When rhombohedral perovskite potassium niobate (applied [11-20]–[1-100] shear of +4.5%) is calculated with PBEsol, the static dielectric constant κ is 98. Experiment gives unstrained KNbO3 (Amm2) a static permittivity of 1000 (component relevant to r42). When BeSiSb2 [I-42d] is calculated with PBEsol (remark: doubtful), the static dielectric constant κ is 14. When Ca2SnPtO6 [C2/m] is calculated with PBEsol, the static dielectric constant κ is 13. When B2PN [I-42d] is calculated with PBEsol, the static dielectric constant κ is 9. We ran PBEsol on Ca3BAsO3 [P6_3/mmc] and found that its static dielectric constant κ is 14. When CsClF6 [R-3] (+1.6% equibiaxial strain in (0001), other strain components zero) is calculated with r2SCAN, the static dielectric constant κ is 9. We ran PBEsol on Cd2BeSeTe2 [Imm2] (remark: doubtful) and found that its static dielectric constant κ is 12. We ran r2SCAN on NaLiTiF6 [P312] and found that its static dielectric constant κ is 10. When Zn6TiO8 [Fm-3m] (under uniaxial strain of -1.5% in the [111] direction) is calculated with r2SCAN, the static dielectric constant κ is 25. When InGaAlBP4 [I-4] is calculated with r2SCAN, the static dielectric constant κ is 11. We ran PBEsol on Li2Be2PAs [P4mm] and found that its static dielectric constant κ is 15. We ran PBEsol on RbAgF2 [R-3m] and found that its static dielectric constant κ is 4. We ran PBEsol on LiCaBi [P6_3mc] (remark: doubtful) and found that its static dielectric constant κ is 12. We ran r2SCAN on SrCdO2 [Pnma] (remark: doubtful) and found that its static dielectric constant κ is 15. When CsInW2O8 [P-3m1] is calculated with r2SCAN, the static dielectric constant κ is 6. We ran r2SCAN+D3(BJ)-ATM on α-V2O5 [Pmmn] (+1.5% shear strain between [010] and [100]) and found that its static dielectric constant κ is 17. In experiments on unstrained V2O5 (Pmmn), the static permittivity is 13.8.